Calculated properties

Within r2SCAN, Ir3TaZr2 [Immm] is found to have a unscreened plasma energy of free electrons of 3.92 eV, a least unscreened plasma energy over polarisations of 2.15 eV, a lowest plasmon of 13.68 eV, a sunlight absorbed by an opaque piece of 46 %, a daylight through a 10 nm film of 20 % and a width of hyperbolic range of 0.00 eV.

C4ScTa2Ti [P2/m] was studied in r2SCAN, where its unscreened plasma energy of free electrons equals 5.26 eV, its lowest plasmon equals 22.44 eV, its sunlight absorbed by an opaque piece equals 52 %, its daylight through a 10 nm film equals 30 %, its width of hyperbolic range equals 0.00 eV and its mean interband ε2 from 800 to 2500 nm equals 8.2.

AlLa2Pd4Zn3 [P-4m2] was studied in r2SCAN, where its unscreened plasma energy of free electrons equals 4.17 eV, its least unscreened plasma energy over polarisations equals 3.19 eV, its lowest plasmon equals 11.31 eV, its plasmonic quality −ε1/ε2 at 633 nm equals 0.48, its sunlight absorbed by an opaque piece equals 34 % and its daylight through a 10 nm film equals 33 %.

BBr4Dy4I [C2/m] was studied in r²SCAN+rVV10, where its unscreened plasma energy of free electrons equals 2.14 eV, its least unscreened plasma energy over polarisations equals 0.85 eV, its lowest plasmon equals 1.31 eV, its width of clear window above plasmon equals 0.01 eV, its sunlight absorbed by an opaque piece equals 73 % and its daylight through a 10 nm film equals 62 %.

Within r2SCAN, Ga8Ir3La3 [Immm] is found to have a unscreened plasma energy of free electrons of 2.89 eV, a least unscreened plasma energy over polarisations of 2.05 eV, a lowest plasmon of 13.65 eV, a sunlight absorbed by an opaque piece of 45 %, a daylight through a 10 nm film of 20 % and a width of hyperbolic range of 0.00 eV.

Al2Co3Zr [P4/mmm] was studied in r2SCAN, where its unscreened plasma energy of free electrons equals 3.54 eV, its lowest plasmon equals 18.66 eV, its sunlight absorbed by an opaque piece equals 47 %, its daylight through a 10 nm film equals 24 % and its mean interband ε2 from 800 to 2500 nm equals 28.

Within r2SCAN, Pd3Pt [Cmmm] is found to have a unscreened plasma energy of free electrons of 6.86 eV, a least unscreened plasma energy over polarisations of 6.66 eV, a plasmonic quality −ε1/ε2 at 633 nm of 1.0, a sunlight absorbed by an opaque piece of 22 %, a daylight through a 10 nm film of 21 % and a width of hyperbolic range of 0.00 eV.

Ru5Si3 [Pbam] was studied in r2SCAN, where its unscreened plasma energy of free electrons equals 3.05 eV, its least unscreened plasma energy over polarisations equals 2.40 eV, its sunlight absorbed by an opaque piece equals 41 %, its daylight through a 10 nm film equals 18 %, its width of hyperbolic range equals 0.00 eV and its mean interband ε2 from 800 to 2500 nm equals 43.

Sr2Au2Al3 [C2/m] was studied in r2SCAN, where its unscreened plasma energy of free electrons equals 4.33 eV, its least unscreened plasma energy over polarisations equals 3.39 eV, its lowest plasmon equals 12.06 eV, its plasmonic quality −ε1/ε2 at 633 nm equals 0.32, its sunlight absorbed by an opaque piece equals 41 % and its daylight through a 10 nm film equals 29 %.

Within r2SCAN, Au2CuSr2 [Immm] is found to have a unscreened plasma energy of free electrons of 4.68 eV, a least unscreened plasma energy over polarisations of 3.66 eV, a lowest plasmon of 8.11 eV, a plasmonic quality −ε1/ε2 at 633 nm of 1.3, a sunlight absorbed by an opaque piece of 36 % and a daylight through a 10 nm film of 50 %.

Within r2SCAN, HfNi15Sn4 [P4/mmm] is found to have a unscreened plasma energy of free electrons of 1.95 eV, a least unscreened plasma energy over polarisations of 1.56 eV, a lowest plasmon of 16.38 eV, a plasmonic quality −ε1/ε2 at 633 nm of 0.55, a sunlight absorbed by an opaque piece of 36 % and a daylight through a 10 nm film of 26 %.

Within r2SCAN, LaCu4AsP2 [P4/nmm] is found to have a unscreened plasma energy of free electrons of 3.03 eV, a least unscreened plasma energy over polarisations of 2.64 eV, a lowest plasmon of 15.61 eV, a sunlight absorbed by an opaque piece of 52 %, a daylight through a 10 nm film of 20 % and a width of hyperbolic range of 0.00 eV.

C2CuGaTa4 [P-6m2] was studied in r2SCAN, where its unscreened plasma energy of free electrons equals 3.14 eV, its least unscreened plasma energy over polarisations equals 2.44 eV, its lowest plasmon equals 20.19 eV, its plasmonic quality −ε1/ε2 at 633 nm equals 0.09, its sunlight absorbed by an opaque piece equals 43 % and its daylight through a 10 nm film equals 27 %.

AlGa4Ni3Y2 [P-4m2] was studied in r2SCAN, where its unscreened plasma energy of free electrons equals 4.71 eV, its least unscreened plasma energy over polarisations equals 2.76 eV, its lowest plasmon equals 14.46 eV, its plasmonic quality −ε1/ε2 at 633 nm equals 0.44, its sunlight absorbed by an opaque piece equals 39 % and its daylight through a 10 nm film equals 35 %.

CaLa2N [P-3m1] was studied in r²SCAN+rVV10, where its unscreened plasma energy of free electrons equals 2.31 eV, its lowest plasmon equals 10.76 eV, its plasmonic quality −ε1/ε2 at 633 nm equals 0.75, its sunlight absorbed by an opaque piece equals 45 %, its daylight through a 10 nm film equals 55 % and its width of hyperbolic range equals 0.00 eV.

Within r2SCAN, TiFe2Pt3 [Pmmm] is found to have a unscreened plasma energy of free electrons of 5.14 eV, a least unscreened plasma energy over polarisations of 3.75 eV, a lowest plasmon of 22.88 eV, a sunlight absorbed by an opaque piece of 39 %, a daylight through a 10 nm film of 14 % and a width of hyperbolic range of 0.00 eV.